At the r2SCAN level, SrCu₆Al₆ (No. 71) shows a hyperbolic bandwidth of 0.00 eV and an average imaginary part of the interband relative permittivity (800–2500 nm) of 42.

At the r2SCAN level, SrPtZn2Sn (Imm2) shows a hyperbolic bandwidth of 0.00 eV and an average imaginary part of the interband relative permittivity (800–2500 nm) of 34.

At the r2SCAN level, IrCu₃Zn (No. 11) shows a hyperbolic bandwidth of 0.00 eV and an average imaginary part of the interband relative permittivity (800–2500 nm) of 44.

According to r2SCAN, Rh₆CuZn (No. 12) has a hyperbolic bandwidth of 0.00 eV and an average imaginary part of the interband relative permittivity (800–2500 nm) of 81.

At the r2SCAN level, La₂Au₄Zn₃In (No. 115) shows a hyperbolic bandwidth of 0.00 eV and an average imaginary part of the interband relative permittivity (800–2500 nm) of 46.

At the r2SCAN level, Ba2Hg3Sn (Cm) shows a hyperbolic bandwidth of 0.00 eV and an average imaginary part of the interband relative permittivity (800–2500 nm) of 27.

At the r2SCAN level, CrMn₂Zn (No. 123) shows a hyperbolic bandwidth of 0.00 eV and an average imaginary part of the interband relative permittivity (800–2500 nm) of 23.

At the r2SCAN level, SrZn₂ (No. 194) shows a hyperbolic bandwidth of 0.00 eV and an average imaginary part of the interband relative permittivity (800–2500 nm) of 39.

At the r2SCAN level, Y₂Pt₃CuSi₄ (No. 115) shows a hyperbolic bandwidth of 0.00 eV and an average imaginary part of the interband relative permittivity (800–2500 nm) of 26.

According to r2SCAN, Ta₇Nb₅ (No. 71) has a hyperbolic bandwidth of 0.00 eV and an average imaginary part of the interband relative permittivity (800–2500 nm) of 8.6.

At the r2SCAN level, YPt₂Zn₃ (No. 191) shows a hyperbolic bandwidth of 0.00 eV and an average imaginary part of the interband relative permittivity (800–2500 nm) of 25.

At the r2SCAN level, Y₆Rh₅Cu (No. 65) shows a hyperbolic bandwidth of 0.00 eV and an average imaginary part of the interband relative permittivity (800–2500 nm) of 35.

At the r2SCAN level, Sr₆Zn₅Al (No. 65) shows a hyperbolic bandwidth of 0.00 eV and an average imaginary part of the interband relative permittivity (800–2500 nm) of 28.

According to r2SCAN, Sc₆Ni₅ (No. 71) has a hyperbolic bandwidth of 0.00 eV and an average imaginary part of the interband relative permittivity (800–2500 nm) of 38.

At the r2SCAN level, Y₂Zn₄Al₃ (No. 64) shows a hyperbolic bandwidth of 0.00 eV and an average imaginary part of the interband relative permittivity (800–2500 nm) of 48.

At the r2SCAN level, Pd₆In₅Sn (No. 65) shows a hyperbolic bandwidth of 0.00 eV and an average imaginary part of the interband relative permittivity (800–2500 nm) of 17.